First-principles data

With r2SCAN+U, we obtain for Sr2InWO6 (space group P2_1/c) an electron DOS mass mde of 3.0 m_e, a NC (300 K) of 1.3e+20 cm^-3, a CB1–CB2 separation within the CBM spin channel of 0.00 eV, an absolute energy difference between the majority- and minority-spin conduction band edges of 0.43 eV, an effective mass of a hole (m*h) of 4.3 m_e and a m*_DOS,h of 3.4 m_e.
With r2SCAN, we obtain for Li2USe3 (space group Cmmm) an electron DOS mass mde of 7.6 m_e, a NC (300 K) of 5.3e+20 cm^-3, a CB1–CB2 separation within the CBM spin channel of 0.07 eV, an effective mass of a hole (m*h) of 5.8 m_e, a m*_DOS,h of 5.4 m_e and a 300 K effective density of valence-band states NV of 3.2e+20 cm^-3.
Calculations on C8H26Br6O4S4Te (space group P-1) with r2SCAN+rVV10 yield an electron DOS mass mde of 5.9 m_e, a NC (300 K) of 3.6e+20 cm^-3, an E_CB2 − E_CB1 of 0.03 eV, an effective mass of a hole (m*h) of 12 m_e, a m*_DOS,h of 8.4 m_e and a 300 K effective density of valence-band states NV of 6.1e+20 cm^-3.
With r2SCAN, we obtain for LiPdIrF6 (space group P-31c) an electron DOS mass mde of 36 m_e, a NC (300 K) of 5.4e+21 cm^-3, a CB1–CB2 separation within the CBM spin channel of 0.00 eV, an effective mass of a hole (m*h) of 10 m_e, a m*_DOS,h of 18 m_e and a 300 K effective density of valence-band states NV of 1.9e+21 cm^-3.